The band of the bend of H bonded to Ge and Si (mixed with the bend of GeH bonded to two Si; the lower in wavenumber of 2 such; one mode per cell) at the reacting site after the step Cl* + H* → HCl(g) (with both atoms from the first of two neighbouring top atoms that aren't dimerised (SiH-Cl and GeH-H); each site atom also has an outer H) on Si(001)-(2×1) slab with the remaining surface sites passivated by hydrogen (2.4 nm² cell) was studied in r²SCAN+rVV10 (remark: not checked against measurements; this method's intensities are noisy on Si and Ge, and weak ones by twofold or more; the product may have lower forms), where its IR band intensity per simulation cell (electric field along the surface normal) equals 0.3 km/mol.